Simulation summary

amorphous In2O3 (in cells of 150 atoms) / DD-PBE0 (remark: a learned potential made the glass) / ε_∞: 4.20